hybrid DFT (HSE06) run on α-GaN, Ru_i center, charge +1, spin 1/2, about Cs symmetry, nucleus: Ga with 4 N at 1.93 to 1.95 Å, 3.93 Å from the atom with the most spin (remark: this charge is never the stable one; the isotropic part lacks core polarization) finished: smallest-magnitude principal value of the ⁶⁹Ga hyperfine tensor = 33.6 MHz, middle principal value of A(⁶⁹Ga) by magnitude = 34.1 MHz, largest-magnitude principal value of the ⁶⁹Ga hyperfine tensor = 46.3 MHz
hybrid DFT (HSE06) run on monoclinic Ga2O3, W_Ga center, charge 0, spin 3/2, on the Ga site with 6 O at a mean 2.00 Å, about Cs symmetry, nucleus: Ga with 4 O at 1.83 to 1.87 Å, 3.33 Å from the atom with the most spin (remark: rough, as it's sensitive to the k-mesh; the isotropic part lacks core polarization) finished: smallest-magnitude principal value of the ⁶⁹Ga hyperfine tensor = 16.5 MHz, middle principal value of A(⁶⁹Ga) by magnitude = 17.0 MHz, largest-magnitude principal value of the ⁶⁹Ga hyperfine tensor = 19.0 MHz